Simulation summary

| Crystal | Space group | System | Theory | Remark | Electron affinity [eV] | observed |
|---|---|---|---|---|---|---|
| CdAs | Pbca | (010) surface, 11.7 Å film | HSE06@PBE | - | 4.04 | - |
| Mo2S2SeTe | #6 | 2D form, 2 layers | PBE | doubtful | 3.54 | - |
| PtSSe | #156 | 2D form, 3 layers | rev-vdW-DF2 | doubtful | 4.56 | - |
| SnSiO4 | - | (100) film, about 9 Å thick (on the ordered crystal's own axes), with Se for the outermost O | HSE06@PBE | - | 4.61 | - |
| S4SnZr | #10 | 2D form, 1 layer | HSE06 | - | 6.13 | - |
| HfZr2Se6 | R-3 | sheet, 4 layers | PBE | - | 5.22 | - |
| C4Ge3Si | - | 2D form | revTPSS | - | 2.62 | - |
| Al5GaSe6 | - | 2D form | LAK | doubtful | 3.37 | - |
| Sb2Te3 | - | 2D form | PBE | - | 4.35 | - |
| Pb4S2SnTe3(11-20) surface | #166 | 4.4 Å film | r2SCAN | - | 3.38 | - |
| MgSiP2 | Pna21 | (010) surface, 12.1 Å film | r²SCAN+rVV10 | - | 3.96 | - |
| alpha-quartz O2Si(0001) surface | - | 7.3 Å film | PBEsol | - | 4.87 | O2Si (phase not stated): electron affinity = 0.9 eV |
| Mo2Se2STe | - | sheet | r2SCAN | - | 4.00 | - |
| Al4As5Ga(100) surface | #44 | 4.1 Å film | RPBE | doubtful: the k-points may have missed a band edge, or a crossing of bands | 3.37 | - |
| AsGaInSb(11-20) surface | #156 | 8.5 Å film | PBEsol | - | 3.72 | - |
| Zr2S2SeTe | - | sheet | BLYP | doubtful | 4.70 | - |